Computed values

## KAgBeCl₄ [P2₁/m]
r²SCAN+rVV10 results
field gradient Vzz (K): -0.92 ×10²¹ V/m²
field gradient's asymmetry (K): 0.36
quadrupole coupling size (K): 1.34 MHz
highest NQR line (K): 0.682 MHz
field gradient Vzz (Ag): -3.75 ×10²¹ V/m²
field gradient's asymmetry (Ag): 0.36

## BaMgPtAl [R3m]
DFT-r2SCAN results
field gradient Vzz (Ba): -8.65 ×10²¹ V/m²
field gradient's asymmetry (Ba): 0.00
quadrupole coupling size (Ba): 49.4 MHz
highest NQR line (Ba): 24.7 MHz
field gradient Vzz (Mg): 2.95 ×10²¹ V/m²
field gradient's asymmetry (Mg): 0.00